First-principles data

At the DFT (r2SCAN) level, a disordered solid solution of Cu2Zn0.5Mn0.5SiSe4 (No. 31) shows a V/N of 21.4 Å3/atom.
At the DFT (r2SCAN) level, migration of the nitrogen interstitial in wurtzite beryllium oxide (triply negative) shows a migration barrier for 3D diffusion of 2.94 eV.